First-principles data

According to DFT (r2SCAN), the v(O)–N(O) center in alpha-alumina (R-3c) (charge +3, C2 symmetry, local vibrational mode: the only one) (remark: its lab check passed, but had no case like this) has a harmonic frequency ω of 1040 1/cm and a ν̃_harm (¹⁴N → ¹⁵N at the defect's N) of 1012 1/cm.
At the DFT (r2SCAN) level, Sn on In's site next to interstitial O in bixbyite In2O3 (Ia-3) (charge +1, C1 symmetry, further mode above the host's phonon bands: the only one, largest on an O with 1 Sn and 3 In as neighbours) shows a harmonic frequency ω of 663 1/cm.
At the r2SCAN+rVV10 level, a loss peak (mostly the umbrella of CH3 bonded to Si) in the infrared difference spectrum (after less before, reacting groups only, field normal to the surface, 20 cm-1 line width) of the step O-SiMe3* + MgCp2 → O-Mg(C5H5)* + Si(C5H5)Me3 (earlier: SiMe3(NMe2) binds at O-H and loses NMe2 as HNMe2) on (101)-oriented alpha-cristobalite SiO₂ with 4.9 Q3 Si-OH surface sites per nm² (cell covering 1.6 square nanometres) (remark: such values missed their lab check in r2SCAN+rVV10; the product may have lower forms) shows a harmonic frequency ω of 1274 1/cm.
At the DFT (PBEsol) level, O on Se's site next to a vacancy of Se in 2H-WSe2 (P63/mmc) (2H polytype, at the measured lattice, charge -1, Cs but nearly C3v symmetry, local vibrational mode: the 2nd highest of 3) shows a harmonic frequency ω of 485 1/cm.
According to DFT (r2SCAN), the Liᵢ–Al(Ge) center in diamond-cubic germanium (at the measured lattice, charge 0, C3v symmetry, local vibrational mode: the 3rd highest of 4, 2-fold degenerate) has a harmonic frequency ω of 338 1/cm, a harmonic frequency calculated in the 64-atom host supercell with one k-point of 356 1/cm and a harmonic frequency with ⁶Li replacing ⁷Li at the defect's Li site of 339 1/cm.
At the rev-vdW-DF2 level, the band of the antisymmetric Si-O stretch of O bonded to C and Si (mixed with the O-C stretch of CH2 bonded to C and O; skeletal bend at Si bonded to four O; one mode per cell) at the reacting site after the step O-H* + Si(OEt)4 → O-Si(OEt)3* + EtOH on amorphous InGaZnO₄ with 6.9 OH/nm² (cell covering 1.2 square nanometres) (remark: such values missed their lab check in r2SCAN+rVV10; one small patch, and a learned potential made the glass; the product may have lower forms) shows a harmonic frequency ω of 756 1/cm.
At the PBEsol at r2SCAN's lattice level, the Si(C)–S(C) center in 4H-silicon carbide (4H polytype, charge 0, C1 symmetry, local vibrational mode: the 3rd highest of 3, in a phonon gap) (remark: its lab check passed, but had no case like this) shows a harmonic frequency ω of 635 1/cm.
According to rev-vdW-DF2, the band of the wag of CH2 bonded to C and two Ru (mixed with the rock of CH3 bonded to C; one mode per cell) at the reacting site after the step ZnEt2 → ZnEt* + Et* on Ru(0001) covered by a quarter monolayer of hcp-hollow O in a (2×2) structure (cell covering 1.0 square nanometres) (remark: such values missed their lab check in r2SCAN+rVV10; the product may have lower forms) has a harmonic frequency ω of 1116 1/cm.
According to RPBE at r2SCAN's lattice, Ga on As's site next to interstitial Li in zinc-blende GaAs (F-43m) (charge 0, Cs but nearly C3v symmetry, local vibrational mode: the highest of 4, mainly a stretch of Ga-Li) has a harmonic frequency calculated in the 64-atom host supercell with one k-point of 401 1/cm.
At the r2SCAN+rVV10 level, the band of the symmetric Si-C stretch of CH3 bonded to Si (one mode per cell) at the reacting site after the step SiMe3(NMe2) → SiMe3* + NMe2* on bare Cu(110) (1.1 nm² cell) (remark: such values missed their lab check in r2SCAN+rVV10; the product may have lower forms) shows a harmonic frequency ω of 611 1/cm and a harmonic wavenumber after deuteration (H → D) of 552 1/cm.
At the rev-vdW-DF2 level, the band of the bend of CH bonded to two C and Ru (mixed with the C-C stretch of CH bonded to two C and Ru; the highest in wavenumber of 6 such; 2 modes per cell) at the reacting site after the step O-H* + RuCp2 → O-Ru(C5H5)* + CpH on hydroxylated m-HfO₂(-111) surface (OH coverage: 2.3 nm⁻² terminal, 2.3 nm⁻² bridging) (cell covering 1.3 square nanometres) (remark: such values missed their lab check in r2SCAN+rVV10; the product may have lower forms) shows an intensity-weighted mean harmonic frequency of 1392 1/cm.
According to DFT (r2SCAN), Si on Ga's site next to a vacancy of Ga in wurtzite GaN (P63mc) (charge -2, C1 symmetry, local vibrational mode: the 6th highest of 6 found about its light atoms, in a phonon gap) (remark: its lab check passed, but had no case like this; the defect has a further local mode, which wasn't calculated) has a harmonic frequency ω of 402 1/cm and an ω_harm (defect ²⁸Si → ³⁰Si) of 396 1/cm.